## substrate-free (100) slab of 6 cation planes cut from body-centered tetragonal AlN (space group P42/mnm), indexed with a = 5.3 Å, b = 5.3 Å, c = 3.1 Å, (2×1) slab, each surface with 2 adsorbed H2O per 33 Å²
one-shot HSE06 on r2SCAN+rVV10 orbitals and geometries results
remark: not checked against measurements; sensitive to the arrangement of H
change in ionisation energy from the bare film (from the bulk band edge, mean of both faces): 0.37 eV

## 6-cation-layer free-standing (001) slab of C2/m θ-Al2O3, each face with 2 O swapped for NH per 34 Å² cell, 2 × 1 lateral supercell, indexing cell 11.8 × 2.9 × 5.6 Å
one-shot HSE06 on r2SCAN+rVV10 orbitals and geometries results
remark: not checked against measurements; sensitive to the arrangement of H
change in ionisation energy from the bare film (from the bulk band edge, mean of both faces): -3.25 eV

## isolated slab with 8 metal-atom layers built from bulk ferroelectric Pca21 ZrO2 in the (101) orientation, spontaneous polarization along c, positive termination gains 2 F⁻ and negative termination has 2 O swapped for F, both per 37 Å²
r2SCAN+rVV10 results
remark: not checked against measurements; the bare film is only metastable
change in ionisation energy from the bare film (from the bulk band edge, mean of both faces): -0.01 eV

## isolated slab with 8 metal-atom layers built from bulk ferroelectric Pca21 Hf0.5Zr0.5O2 in the (101) orientation, both faces modified, each with 1 × (2 Cl replacing one O) per 37 Å² cell, Hf and Zr occupying alternate planes, polar along c
r2SCAN+rVV10 results
remark: not checked against measurements; the bare film is only metastable; it may have no barrier to the lower form; only metastable
change in ionisation energy from the bare film (from the bulk band edge, mean of both faces): 1.97 eV

## a free-standing (011) film of 8 cation layers cut from polar orthorhombic (Pca21) HfO2, polar axis c, with 3 NH3 taken up on each face per 37 Å² cell
one-shot HSE06 on r2SCAN+rVV10 orbitals and geometries results
remark: not checked against measurements; the bare film is only metastable; it may have no barrier to the lower form; some molecules are loosely bound and turn easily; sensitive to the arrangement of H; only metastable
change in ionisation energy from the bare film (from the bulk band edge, mean of both faces): -1.07 eV

## free-standing GeO2 in the rutile structure (P42/mnm, (110) slab, thickness = 4 cation layers), 2×1 slab model with a 36 Å² cross section, 2 HF added to each of its two faces
one-shot HSE06 on r2SCAN+rVV10 orbitals and geometries results
remark: not checked against measurements; sensitive to the arrangement of H
change in ionisation energy from the bare film (from the bulk band edge, mean of both faces): -0.38 eV